First-principles data

S3SeSn2Sr2 (space group No. 8); r2SCAN-L (remark: doubtful: it includes the strain energy of another functional's geometry); formation energy per atom: -1.42 eV atom⁻¹
N5OZr6 (space group No. 12); MACE-MPA-0 (machine-learned potential); average volume per atom: 12.4 Å³ per atom
SiSn (space group No. 95), (110) slab, 8.5 Å film, hydrogen-capped; DFT-HSE06; ionisation energy: 4.95 eV
AgAu4In (space group No. 12); rSCAN; D(E) averaged from about 0.4 eV below to about 0.4 eV above E_F: 0.282 states/eV per atom
AgAlY (space group No. 189); DFT (LDA); D(E) averaged from about 0.4 eV below to about 0.4 eV above E_F: 0.610 states/eV per atom
AlAsIn3Sb3 (space group No. 5), point defect Al_i^{0}, 48-atom cell, from the pure elements; PET-OMAD-S (machine-learned potential); defect formation enthalpy ΔH_f: 1.23 eV
TiMo2S5Se (space group Cm); HSE06+D3(BJ); computed minimum vertical band gap: 0.552 eV
Ga2GeLaPt (space group No. 42); MS0 (remark: doubtful: it includes the strain energy of another functional's geometry); LaPtGa3–LaPtGe3 mixing energy (I4mm endmembers as reference): -45.92 meV per atom
BaCoO6SrU (space group No. 216); PBEsol+SOC (remark: doubtful); D(E) averaged from about 0.4 eV below to about 0.4 eV above E_F: 0.532 states/eV per atom
CdCl6CrTl (space group No. 149), (11-20) slab, 13.0 Å film; DFT-r2SCAN; E_vac − E_CBM: 5.47 eV
AgCuIn2S8Sn2 (space group No. 44), point defect V_S^{0} (next to 1 Cu, 2 In and 1 Sn), 28-atom cell, from the pure elements; DFT-HSE06 (remark: doubtful: it includes the strain energy of another functional's geometry); defect formation enthalpy ΔH_f: 2.13 eV
L10 IrTa; DFT-HSE06 (remark: doubtful: it includes the strain energy of another functional's geometry); formation energy per atom: -0.72 eV atom⁻¹
GeNO2 (space group No. 6), point defect V_N^{0} (site 1 of 2), 32-atom cell, from the pure elements; HSE06+D3(BJ) (remark: doubtful: it includes the strain energy of another functional's geometry); defect formation enthalpy ΔH_f: 4.88 eV
Ba2CuTeO6 (space group I4/mmm); DFT-HSE06; D(E) averaged from about 0.4 eV below to about 0.4 eV above E_F: 0.000 states/eV per atom; highest spin magnetic moment among all atomic sites: 0.799 μ_B
La2PtN2 (space group Fmmm); SevenNet-l3i5 (machine-learned potential); c44: 21.26 GPa; ν_VRH: 0.349; polycrystalline P-wave velocity: 4.197 km/s; transverse sound velocity v_t of the polycrystalline aggregate: 2.020 km/s; θ_D from elastic constants: 256.8 K
GaLa2MnO6 (space group No. 148); r2SCAN+rVV10; net magnetization: 0.40 μB/atom
InO7ScSi2 (space group No. 5); MACE-MPA-0 (machine-learned potential); θ_D from elastic constants: 577.7 K
Rb2MgFeH6 (space group P-3m1); DFT (LDA); average volume per atom: 13.8 Å³ per atom
MgSn4Te5 (space group No. 166), (11-20) slab, 8.8 Å film; DFT-HSE06; computed minimum vertical band gap: 1.489 eV
In2SeTe (space group No. 10); sX-LDA; computed energy band gap: 0.56 eV
CdHg2S2Se (space group C2), neutral Cu interstitial, 24-atom cell, from the pure elements; SCAN (remark: doubtful: it includes the strain energy of another functional's geometry); defect formation enthalpy ΔH_f: 1.20 eV
KN2Ta (space group No. 122), (110) slab, 4.1 Å film; PET-MAD-S 1.6 (machine-learned potential); specific surface energy: 1.77 J m-2
Pt3V (space group No. 194), (0001) slab, 6.7 Å film; DFT-HSE06 (remark: doubtful); vacuum work function: 5.09 eV
CdK2S4Sn (space group No. 5); MACE-MPA-0 (machine-learned potential) (remark: without LO-TO splitting); top zone-centre optical mode: 327 1/cm
SnGe11 (space group Cm), In substituting for Sn, 1 in 4; PET-OMat-S (machine-learned potential); substitution energy E_sub: 0.36 eV
Cu2F8Zr (space group No. 97); DFT-HSE06; formation energy per atom: -2.77 eV atom⁻¹
Ag2AsBaBi (space group No. 129), (100) slab, 9.4 Å film; HSEsol; vacuum work function: 3.82 eV
Mo3S6Se2Ta (space group No. 187), point defect V_S^{0} (site 2 of 3), 48-atom cell; DFT-r2SCAN; D(E) averaged from about 0.4 eV below to about 0.4 eV above E_F: 0.245 states/eV per atom
Au8CaNi4 (space group No. 12), point defect Ca_Ni^{0}, 26-atom cell; r2SCAN+rVV10; D(E) averaged from about 0.4 eV below to about 0.4 eV above E_F: 0.639 states/eV per atom
rock-salt GaTe, point defect Sn_Ga, 1 in 27; DFT-HSE06; substitution energy E_sub: 0.31 eV
InMgZr2 (space group No. 123), point defect Zn_In, 1 in 8; r2SCAN+SOC; D(E) averaged from about 0.4 eV below to about 0.4 eV above E_F: 0.783 states/eV per atom
AlPt5 (space group No. 65), (010) slab, 5.8 Å film; DFT-r2SCAN; computed energy band gap: 0.00 eV